Simulation summary

According to HSE06+D3(BJ), V<sub>2</sub>CP<sub>2</sub> in C2/m has an enthalpy of formation of -0.63 eV/atom.